Calculated properties

With GGA-PBEsol, we obtain for In substituting for Pd (site 2 of 4) in HfPd9Zn2 (space group P4/mmm) (1 in 36) a substitution energy of -1.35 eV.
Calculations on rhombohedral SnSi3CGe3 (space group R3m) with r²SCAN yield an electronic density of states near the Fermi level (within about 0.2 eV) of 0.025 states/eV per atom.
Calculations on the (101) surface of Ti4SiBi2 (space group I4/mcm) (4.4 Å film) with optB88-vdW yield an electronic density of states near the Fermi level (within about 0.2 eV) of 1.410 states/eV per atom.
Calculations on pyrite-type GeN2 (space group Pa-3) with SCAN yield a theoretical largest energy gap near the Fermi level of 2.896 eV and a theoretical electronic gap between occupied and empty levels of 2.896 eV.